DFT results

(NH₄)₂OsBr₆ in I4/mmm by r2SCAN+rVV10 → valence-band separation Ev1 − Ev2 within the VBM spin channel 0.43 eV